Calculated properties

hexagonal RhNi3 [No. 194]
functional: SevenNet-l3i5 (machine-learned potential)
formation energy per atom: 0.0 eV/atom

Fe5Ag4Ni [Pmmm]
functional: DFT-PBEsol
formation energy per atom: 0.4 eV/atom

orthorhombic WRuCu2Al6 [No. 38]
functional: SOGGA
remark: doubtful: it includes the strain energy of another functional's geometry
formation energy per atom: -0.2 eV/atom

orthorhombic In3AlSb2As2 [No. 38]
functional: MS-PBEl
formation energy per atom: -0.2 eV/atom

orthorhombic V3BC [No. 63]
functional: DFT (r2SCAN)
formation energy per atom: -0.7 eV/atom

trigonal MnFe2Co4Pd2 [No. 156]
functional: PET-OMat-S (machine-learned potential)
formation energy per atom: 0.1 eV/atom

monoclinic CsK3Mg2Pb2 [No. 6]
functional: hybrid DFT (HSE06)
formation energy per atom: -0.2 eV/atom

orthorhombic Co3Cu4 [No. 44]
functional: BLYP
remark: doubtful: it includes the strain energy of another functional's geometry
formation energy per atom: 0.2 eV/atom

orthorhombic TaRu3Co2Al4 [No. 38]
functional: hybrid DFT (HSE06)
remark: doubtful: it includes the strain energy of another functional's geometry
formation energy per atom: -0.7 eV/atom

Mg3TiRh4 [R-3m]
functional: PET-OMAD-S (machine-learned potential)
formation energy per atom: -0.6 eV/atom

orthorhombic Lu3Sc3Al2N [No. 42]
functional: r2SCAN+SOC
formation energy per atom: -0.7 eV/atom

Hf4NbZn5 [P4/mmm]
functional: DFT (r2SCAN)
formation energy per atom: -0.2 eV/atom

monoclinic CuIrS2 [No. 11]
functional: DFT (LDA)
formation energy per atom: -0.4 eV/atom

monoclinic Ta4Pt4Si3Ge [No. 6]
functional: DFT (r2SCAN)
formation energy per atom: -0.7 eV/atom

LaY2Sc2 [P4/mbm]
functional: DFT (r2SCAN)
formation energy per atom: 0.1 eV/atom

tetragonal Hf8Ni3Ge [No. 89]
functional: MACE-MPA-0 (machine-learned potential)
formation energy per atom: -0.4 eV/atom

orthorhombic MoCl3Br [No. 71]
functional: rVV10
formation energy per atom: -1.0 eV/atom

Mn7As3P [Amm2]
functional: DFT-PBEsol
formation energy per atom: -0.3 eV/atom

trigonal YCu2As2 [No. 164]
functional: r2SCAN-L
remark: doubtful: it includes the strain energy of another functional's geometry
formation energy per atom: -0.7 eV/atom

rhombohedral SrPdF6 [No. 166]
functional: WC
remark: doubtful: it includes the strain energy of another functional's geometry
formation energy per atom: -2.3 eV/atom

Ba4AgIn [P4/mmm]
functional: r2SCAN+SOC
remark: doubtful: it includes the strain energy of another functional's geometry
formation energy per atom: -0.3 eV/atom

orthorhombic TaNbPt4Al10 [No. 65]
functional: MS0
formation energy per atom: -0.7 eV/atom

trigonal rubidium hexafluorohafnate [No. 164]
functional: OFR2
remark: doubtful: it includes the strain energy of another functional's geometry
formation energy per atom: -3.5 eV/atom

rhombohedral InSnTe [No. 166]
functional: LDA+SOC
remark: doubtful: it includes the strain energy of another functional's geometry
formation energy per atom: -0.2 eV/atom